r2SCAN+rVV10 predicts that KNiUSe3 (Cmcm) has a DOS at E_F with SOC of 0.38 per eV per atom. DFT-r2SCAN gives CaAu2Ga5 (C2/m) a DOS at E_F with SOC of 0.33 per eV per atom. DFT-r2SCAN gives Ta5W4Rh (P4/mmm) a DOS at E_F with SOC of 0.54 per eV per atom and a cohesive energy E_c including the spin-orbit interaction of 7.51 eV per atom. DFT-r2SCAN predicts that La3IrAl3Si2 (P-62m) has a DOS at E_F with SOC of 0.29 per eV per atom and a cohesive energy E_c including the spin-orbit interaction of 5.02 eV per atom. r2SCAN+rVV10 gives Cs2SrInSb2 (Ibam) a DOS at E_F with SOC of 0.28 per eV per atom. r2SCAN+rVV10 gives Mg2ZnBi2 (Ibam) a DOS at E_F with SOC of 0.23 per eV per atom. DFT-r2SCAN predicts that SrPt2As2 (P2_1/c) has a DOS at E_F with SOC of 0.54 per eV per atom. r2SCAN+rVV10 gives La3CoBi (Pnma) a DOS at E_F with SOC of 0.57 per eV per atom. DFT-r2SCAN predicts that LaMg3Ir2 (C2/m) has a DOS at E_F with SOC of 0.39 per eV per atom and a cohesive energy E_c including the spin-orbit interaction of 4.06 eV per atom. DFT-r2SCAN gives YMg2ZrAu4 (P4/mmm) a DOS at E_F with SOC of 0.52 per eV per atom. r2SCAN+rVV10 predicts that Pt2Bi3Te (P-3m1) has a DOS at E_F with SOC of 0.42 per eV per atom. r2SCAN+rVV10 gives KLaAu2Bi2 (P-3m1) a DOS at E_F with SOC of 0.23 per eV per atom. DFT-r2SCAN predicts that HfAgIn (Cmcm) has a DOS at E_F with SOC of 0.38 per eV per atom. r2SCAN+rVV10 gives Ba2CuAuN (P4/mmm) a DOS at E_F with SOC of 0.56 per eV per atom. DFT-r2SCAN gives Ta10Al6B (P-31m) a DOS at E_F with SOC of 0.56 per eV per atom and a cohesive energy E_c including the spin-orbit interaction of 6.41 eV per atom. DFT-r2SCAN predicts that Sc4MgRhIr2 (R-3m) has a DOS at E_F with SOC of 0.31 per eV per atom and a cohesive energy E_c including the spin-orbit interaction of 5.36 eV per atom. r2SCAN+rVV10 predicts that Na2ScPaTe4 (P2/m) has a DOS at E_F with SOC of 0.40 per eV per atom. DFT-r2SCAN predicts that Ti4SnSb (I4mm) has a DOS at E_F with SOC of 0.53 per eV per atom. r2SCAN+rVV10 predicts that Ba6HgTe3I2 (C2/m) has a DOS at E_F with SOC of 0.40 per eV per atom. DFT-r2SCAN predicts that HfNbSn (I4mm) has a DOS at E_F with SOC of 0.52 per eV per atom. DFT-r2SCAN predicts that Mg2HfFe9 (R-3m) has a DOS at E_F with SOC of 0.63 per eV per atom and a cohesive energy E_c including the spin-orbit interaction of 4.16 eV per atom. DFT-r2SCAN predicts that EuPb (P4/mmm) has a DOS at E_F with SOC of 0.52 per eV per atom. DFT-r2SCAN predicts that CoPt5P (P4/mmm) has a DOS at E_F with SOC of 0.43 per eV per atom and a cohesive energy E_c including the spin-orbit interaction of 5.09 eV per atom. r2SCAN+rVV10 predicts that YScSb (I4/mmm) has a DOS at E_F with SOC of 0.84 per eV per atom.